Simulation summary

r²SCAN+rVV10 gives a single SnSe sheet adopting the SnS crystal structure (strained by +2% along zigzag and clamped along armchair, atoms relaxed from a polar structure) (remark: not checked against measurements) a lattice constant along the armchair axis of 4.481 Å, a lattice constant along the zigzag axis of 4.259 Å, a thickness between its outer atomic planes of 2.89 Å, a polar displacement of the metals along the armchair axis of 0.380 Å, an in-plane 2D polarization of 299 pC/m and an effective charge of a metal atom over its polar displacement of 4.7 e.
r²SCAN+rVV10 gives an SnS-type monolayer of GeSe (at +2% biaxial strain, relaxed from a polar start) (remark: not checked against measurements) a lattice constant along the armchair axis of 4.708 Å, a lattice constant along the zigzag axis of 3.848 Å, a thickness between its outer atomic planes of 2.59 Å, a polar displacement of the metals along the armchair axis of 0.636 Å, an in-plane 2D polarization of 483 pC/m and an effective charge of a metal atom over its polar displacement of 4.3 e.
r²SCAN predicts that an SnS-type monolayer of SnS (at +2% biaxial strain, relaxed from a polar start) (remark: not checked against measurements) has a lattice constant along the armchair axis of 4.575 Å, a lattice constant along the zigzag axis of 4.025 Å, a thickness between its outer atomic planes of 2.90 Å, a polar displacement of the metals along the armchair axis of 0.575 Å, an in-plane 2D polarization of 392 pC/m and an effective charge of a metal atom over its polar displacement of 3.9 e.
r²SCAN+rVV10 gives a single GeS sheet adopting the SnS crystal structure (biaxially strained by +1%, initialized in a polar state and then relaxed) (remark: not checked against measurements) a lattice constant along the armchair axis of 4.642 Å, a lattice constant along the zigzag axis of 3.570 Å, a thickness between its outer atomic planes of 2.59 Å, a polar displacement of the metals along the armchair axis of 0.716 Å, an in-plane 2D polarization of 542 pC/m and an effective charge of a metal atom over its polar displacement of 3.9 e.
r²SCAN+rVV10 gives a single SnTe sheet adopting the SnS crystal structure (biaxially strained by +4%, initialized in a polar state and then relaxed) (remark: not checked against measurements) a lattice constant along the armchair axis of 4.789 Å, a lattice constant along the zigzag axis of 4.681 Å, a thickness between its outer atomic planes of 2.90 Å, a polar displacement of the metals along the armchair axis of 0.402 Å, an in-plane 2D polarization of 290 pC/m and an effective charge of a metal atom over its polar displacement of 5.0 e.